Computed values

the gas-phase dissociation TaCl2Br3 → TaCl2Br2 + Br; r2SCAN-D4//ωB97X-D3(BJ) (remark: not checked against measurements); bond dissociation energy at 0 K: 3.05 eV
rutile TiO2 with 1 La for Ti and 1 interstitial H in 8 formula units, lowest arrangement found, stress-free, space group P1, the ideal rutile cell's axes a ≤ b; GGA-PBEsol (remark: not checked against measurements; the rutile cell is partly reconstructed); lattice constant a: 4.938 Å; lattice constant b: 5.009 Å; lattice constant c: 2.965 Å; volume per formula unit: 36.13 Å³; largest deviation of a cell angle from 90°: 9.8 degrees
Cu₂O(100) (native Cu oxide model, 5.6 bridging OH/nm²) vs. a-SiO₂ (4.1 OH/nm²), initial uptake of tricarbonyl(trimethylenemethane)ruthenium after the inhibitor acetylacetone (enol) (100 Pa; a layer with a one-molecule gap in each cell wherever it stays), p_precursor = 10 Pa; transition-state theory on optB88-vdW//r2SCAN+rVV10 (no better than guessing on published processes) (remark: r2SCAN+rVV10 missed its lab check on sticking probabilities; first steps on ideal surfaces, not a film's selectivity; one patch of a glass that a learned potential made; the limits are for a further step that takes 1 s or no time; the reference surface relaxed to a lower form; the slab has a lower form; this approach missed its lab check on selectivity; uptake on oxidised Cu is rough); lower limit of log10 of the uptake rate on oxidised Cu over that on SiO2 (150 °C): -11.6; lower limit of log10 of the uptake rate on oxidised Cu over that on SiO2 (250 °C): -10.3; lower limit of log10 of the uptake rate on oxidised Cu over that on SiO2 (350 °C): -8.6; upper limit of log10 of the uptake rate on oxidised Cu over that on SiO2 (150 °C): -7.1; upper limit of log10 of the uptake rate on oxidised Cu over that on SiO2 (250 °C): -3.5; upper limit of log10 of the uptake rate on oxidised Cu over that on SiO2 (350 °C): -0.7
gaseous WCl5(SMe2)⁺, cation of: pentachloro(dimethyl sulfide)tungsten; ωB97M-V//ωB97X-D3(BJ); ground-state spin multiplicity: 1